Calculated properties

| crystal | symmetry | functional | remark | transverse speed of sound in a polycrystal [km/s] | elastic Debye temperature [K] |
|---|---|---|---|---|---|
| Rb2NaAgTiTe4 | C222 | PBEsol | - | 1.302 | 131.0 |
| Al₄AsSb₃ | Pmm2, orthorhombic | PBEsol | - | 2.740 | 300.8 |
| ZrRhPdAu | Pmmm | PBEsol | - | 2.722 | 359.7 |
| Be3Hg2Se3Te2 | Cm | r2SCAN | - | 2.051 | 237.5 |
| LaGaSe₂ | P2₁, monoclinic | HSE06 | - | 2.414 | 272.1 |
| FeCuZn₆ | P4/mmm, tetragonal | PBEsol | not the ground state | 2.312 | 330.3 |
| InB3As2Sb2 | C2 | PBEsol | - | 3.247 | 402.4 |
| Sc₂Al₃AgSe₈ | Imm2, orthorhombic | PBEsol | - | 2.125 | 251.3 |
| Zr₄TaAl | Amm2, orthorhombic | HSE06 | - | 2.030 | 247.3 |
| Y₃FeZn₂ | P4/mmm, tetragonal | PBEsol | - | 2.219 | 268.9 |
| BaAu₂HfSe₃S | P1, triclinic | PBEsol | - | 1.034 | 116.2 |
| CaSn2Se3 | Immm | PBEsol | - | 2.338 | 260.4 |